| Compound | Space group | System | Theory | Result |
|---|---|---|---|---|
| In3AuPd5 | P63/mcm | external pressure of 2.5 GPa | r²SCAN+SOC | calculated band gap Eg 0.0 eV |
| InNa3Cl6 | R-3 | - | PET-OMAD-S+D3(BJ) (machine-learned potential) | formation energy -1.6 eV per atom |